Simulation summary

We ran WC on RuTiO₄ (Cmmm, orthorhombic) and found that its density of states within about 0.2 eV of the Fermi energy is 0.584 states/eV per atom, its spin polarization around the Fermi energy is -36.17 % and its maximum local spin moment is 0.782 Bohr magnetons.